Calculated properties

## La2SiSb (Cmcm), (101) surface
DFT (r2SCAN) results
electron work function: 3.26 eV

## Cu3Cd2Ga (P63/mmc)
DFT (r2SCAN) results
mean atomic volume: 14.8 Å^3/atom